Simulation summary

transition-state theory on RPBE with r2SCAN+rVV10's prefactor gives one Ag adatom at the A step of Au(111), the step with a square microfacet (remark: the same calculation in r2SCAN+rVV10 missed its lab check on barriers) a k_hop,down per path (T = 25 °C) of 1.8e+08 s⁻¹, a k_hop,down per path (T = 100 °C) of 1.1e+09 s⁻¹, a k_hop,down per path (T = 250 °C) of 8.8e+09 s⁻¹ and a k_hop,down per path (T = 400 °C) of 2.8e+10 s⁻¹. transition-state theory on PBEsol with r2SCAN+rVV10's prefactor gives isolated Mo(ads) at step B (triangular microfacet) of Re(0001) (remark: the same calculation in r2SCAN+rVV10 missed its lab check on barriers) a k_hop,down per path (T = 25 °C) of 3.8e-12 s⁻¹, a k_hop,down per path (T = 100 °C) of 2.6e-07 s⁻¹, a k_hop,down per path (T = 250 °C) of 0.082 s⁻¹ and a k_hop,down per path (T = 400 °C) of 93 s⁻¹.